crystal, space group, theory, interband contribution to ε2 at 3 eV, interband contribution to ε2 at 5 eV
hexagonal Ag3Au12In, P-6m2, r2SCAN meta-GGA, 6.5, 4.2